Simulation summary

Co2PtTi (P4/mmm) / MACE-MPA-0 (machine-learned potential) / arithmetic mean of the Voigt and Reuss shear moduli: 114.8 GPa / polycrystalline Young's modulus (Hill): 293.8 GPa / elastic constant C11: 349.3 GPa / elastic constant C12: 172.1 GPa / elastic constant C13: 170.4 GPa / elastic constant C33: 287.6 GPa
Al3Zn2 (P-3m1), (0001) facet, film 11.5 angstroms in thickness / DFT-r2SCAN / average DOS within approximately ±0.2 eV of the Fermi level: 0.421 states/eV per atom
CsN2V (Fd-3m) / DFT-HSE06 / calculated largest gap near EF: 1.286 eV / calculated energy of the lowest unoccupied state relative to the highest occupied state: 1.286 eV
In4P3Sb (Pmm2), Fe substituting for In (next to 2 P and 2 Sb), 1 in 16 / DFT-r2SCAN / calculated energy of the lowest unoccupied state relative to the highest occupied state: 0.000 eV